Calculated properties

compound, space group, functional, result
cubic TiRuOsGe, F-43m, DFT-r2SCAN, mean Bader charge (Ti) 1.48 e; mean Bader charge (Ru) -0.63 e; mean Bader charge (Os) -1.11 e; mean Bader charge (Ge) 0.26 e
tetragonal Sc5Co4Au, P4/mmm, DFT-r2SCAN, mean Bader charge (Sc) 1.46 e; mean Bader charge (Co) -1.45 e; mean Bader charge (Au) -1.46 e
orthorhombic Ba2MnAlTe5, Cmc21, r2SCAN+rVV10, mean Bader charge (Ba) 1.39 e; mean Bader charge (Mn) 0.98 e; mean Bader charge (Al) 1.98 e; mean Bader charge (Te) -1.15 e
Zn2PdF8, C2/m, DFT-r2SCAN, mean Bader charge (Zn) 1.56 e; mean Bader charge (Pd) 1.92 e; mean Bader charge (F) -0.63 e
KInSnCl6, P312, r2SCAN+rVV10, mean Bader charge (K) 0.88 e; mean Bader charge (In) 1.76 e; mean Bader charge (Sn) 1.35 e; mean Bader charge (Cl) -0.67 e
orthorhombic La2CuIn3, Pmm2, DFT-r2SCAN, mean Bader charge (La) 1.38 e; mean Bader charge (Cu) -0.61 e; mean Bader charge (In) -0.72 e
monoclinic RhAu2In2Bi2, C2/m, DFT-r2SCAN, mean Bader charge (Rh) -0.62 e; mean Bader charge (Au) -0.71 e; mean Bader charge (In) 0.69 e; mean Bader charge (Bi) 0.33 e
tetragonal Sr2ZnBi5, I4mm, r2SCAN+rVV10, mean Bader charge (Sr) 1.35 e; mean Bader charge (Zn) -0.08 e; mean Bader charge (Bi) -0.53 e
monoclinic Na3TeCl7, Cm, r2SCAN+rVV10, mean Bader charge (Na) 0.89 e; mean Bader charge (Te) 1.84 e; mean Bader charge (Cl) -0.65 e
hexagonal Pu5Pb4, P63/mcm, DFT-r2SCAN, mean Bader charge (Pu) 0.94 e; mean Bader charge (Pb) -1.17 e
cubic Sr4P2Te, Fd-3m, r2SCAN+rVV10, mean Bader charge (Sr) 1.44 e; mean Bader charge (P) -2.11 e; mean Bader charge (Te) -1.54 e
monoclinic Ca2AcPaSb4, P2/m, r2SCAN+rVV10, mean Bader charge (Ca) 1.43 e; mean Bader charge (Ac) 1.73 e; mean Bader charge (Pa) 1.72 e; mean Bader charge (Sb) -1.58 e